First-principles data

Crystal; Space group; Theory; Magnetization M [μB per atom]
Cr2PI; Pmn21; GGA-PBE; 0.00